DFT results

* Ca3Pt2In2 [Pbcm]: r²SCAN plasma energy 2.30 eV, √⟨v_F²⟩ 3.82 ×10⁵ m/s, bulk resistivity × electron mean free path 39.1 ×10⁻¹⁶ Ω m², min. plasma freq. 1.58 eV, max. plasma freq. 3.07 eV, resistivity scaling figure of merit ρλ for the best axis 24.1 ×10⁻¹⁶ Ω m²
* RbKS [Pnma]: GW (G₀W₀@r2SCAN) calculated band gap 4.43 eV